| Compound | Space group | System | measured | Functional | Result |
|---|---|---|---|---|---|
| LiCo3CrS5 | R-3m | - | - | DFT-r2SCAN | largest atomic magnetic moment 2.74 Bohr magnetons; magnetization 0.00 T; energy advantage of parallel spin alignment over the best alternative arrangement -120 meV per magnetic atom |
| Mn2RhPd | I4/mmm, No. 139 | - | - | r2SCAN+rVV10 | mass per unit volume 9.37 g cm⁻³; cohesive energy per atom 4.76 eV per atom; DOS(EF) 0.853 per eV per atom |
| NaRu4O8 | I4/m, No. 87 | - | - | DFT-r2SCAN | theoretical band gap Eg 0.00 eV |
| K2MgF4 | I4/mmm | - | - | r2SCAN0 | atomic volume 14.5 A^3/atom |
| K4AgInTe4 | I222 | - | - | r2SCAN+rVV10 | E_form -0.95 eV per atom |
| Mn3Fe3Ta2O12 | P1, No. 1 | - | - | DFT-r2SCAN | atomic volume 11.0 A^3/atom |
| BaBePH | P3m1, No. 156 | - | - | DFT-HSE06 | theoretical direct band gap 2.77 eV |
| GdFeSi | P4/nmm, No. 129 | - | saturation moment per atom = 2.37 μB (PbFCl type) | r2SCAN+rVV10 | total magnetic moment per atom 1.80 μB per atom |
| CaGeP2 | Pna21, No. 33 | - | - | r2SCAN+rVV10 | E_form -0.65 eV per atom |
| VI2 (vanadium diiodide) | Pbcn, No. 60 | - | VI2 (CdI2 type, P-3m1): density = 5 g/cm³ (293 K, pyknometry) | r2SCAN+U+rVV10 | mass per unit volume 5.37 g cm⁻³; signed distance to the hull of all other phases (positive above) 88 meV per atom |
| h-zirconium ruthenium phosphide | P-62m, No. 189 | - | band gap = 0 eV (hexagonal ZrRuSi type (ordered Fe2P), a metal, no gap) | DFT-PBE | theoretical band gap Eg 0.00 eV |
| Mg2ThTe4 | I422 | - | - | DFT-HSE06 | theoretical direct band gap 1.25 eV |
| ScAlCO | P63mc, No. 186 | - | - | diffusion Monte Carlo on cohesion (with LDA's fixed nodes) | DMC cohesive energy 6.42 eV per atom |
| MoSBr | F-43m, No. 216 | - | - | r2SCAN+rVV10, under hydrostatic pressure | bulk modulus B under hydrostatic conditions 64 GPa |
| Be3SiB2 | Ia-3, No. 206 | - | - | r2SCAN+rVV10 | theoretical band gap Eg 0.20 eV |
| LuIr3B2 | P6/mmm | - | - | DFT-PBE | total magnetic moment per atom 0.00 μB per atom |
| LaTeI | P21/c, No. 14 | gap: HSE06, wavelength: 589, thickness: 500 | - | r2SCAN+D4 with independent particles and HSE06's gap, at long wavelengths | long-wavelength refractive index (IPA) 2.53; zero-frequency birefringence at the independent-particle level 0.161 |
| RbFeW2O8 | P-3m1, No. 164 | - | - | DFT-r2SCAN | mass per unit volume 5.01 g cm⁻³; cohesive energy per atom 5.86 eV per atom |
| NiFe2VO6 | Pc, No. 7 | - | - | DFT-r2SCAN | largest atomic magnetic moment 3.74 Bohr magnetons; magnetization 0.00 T; energy advantage of parallel spin alignment over the best alternative arrangement -170 meV per magnetic atom |
| ReCo | Pmma, No. 51 | - | - | DFT-r2SCAN | atomic volume 12.4 A^3/atom |
| LaPdSi | P4/nmm | - | - | DFT-r2SCAN | total magnetic moment per atom 0.00 μB per atom |
| BeP2O6 | P43212 | - | - | r2SCAN+rVV10 | E_form -2.52 eV per atom |
| CrVO3(OH) | Pc, No. 7 | - | - | r2SCAN+U | total magnetic moment per atom 0.57 μB per atom |
| LiNiFeO3 | P3m1, No. 156 | - | - | DFT-r2SCAN | mass per unit volume 5.10 g cm⁻³; cohesive energy per atom 4.83 eV per atom |